Calculated properties

YCoPb5 (space group P4/mmm)
functional: PBEsol
near-Fermi-level density of states (DOS, window half-width ≈ 0.2 eV): 0.631 states/eV per atom
spin polarization near EF: -28.81 %
maximum local spin moment: 1.058 Bohr magnetons

ordered Na0.8Li0.2Br (space group No. 139), under uniaxial strain of +0.5% in the [001] direction
functional: PBE
remark: without LO-TO splitting
ω_max(Γ): 223 cm^-1

InAlPAs (space group R3m), +3% biaxial strain in the (0001) plane
functional: GFN1-xTB (tight binding)
volume per atom: 24.5 Å^3/atom

GeSi2C2 (space group R3m), at 3 GPa
functional: LDA
near-Fermi-level density of states (DOS, window half-width ≈ 0.2 eV): 0.200 states/eV per atom